Simulation summary

DFT-r2SCAN gives SrRuO3 (Pnma) a number of electrons in occupied 4d states per Ru atom of 5.9, a Ru 4d-band center vs. EF (occupied states) of -4.15 eV, a number of electrons in occupied 2p states per O atom of 5.0 and an O 2p-band center vs. EF (occupied states) of -4.45 eV.
DFT-r2SCAN predicts that Cu3TeS3Cl (R3m) has a number of electrons in occupied 3d states per Cu atom of 9.8, an occupied Cu 3d band centre relative to the VBM of -1.84 eV, a number of electrons in occupied 5s states per Te atom of 1.8, an occupied Te 5s band centre relative to the VBM of -12.49 eV, a number of electrons in occupied 5p states per Te atom of 3.2 and a number of electrons in occupied 3p states per S atom of 4.7.
DFT-r2SCAN predicts that Tb3Ru4Al12 (P63/mmc) has a number of electrons in occupied 5d states per Tb atom of 2.3, a Tb 5d-band center vs. EF (occupied states) of -2.29 eV, a number of electrons in occupied 4d states per Ru atom of 7.7, a Ru 4d-band center vs. EF (occupied states) of -2.31 eV, a number of electrons in occupied 3p states per Al atom of 2.1 and an Al 3p-band center vs. EF (occupied states) of -3.41 eV.
DFT-r2SCAN predicts that Ca2Ni3CuSn4 (P-4m2) has a number of electrons in occupied 3d states per Ni atom of 9.0, a Ni 3d-band center vs. EF (occupied states) of -1.75 eV, a number of electrons in occupied 3d states per Cu atom of 9.8, a Cu 3d-band center vs. EF (occupied states) of -3.33 eV, a number of electrons in occupied 5s states per Sn atom of 1.5 and a Sn 5s-band center vs. EF (occupied states) of -7.69 eV.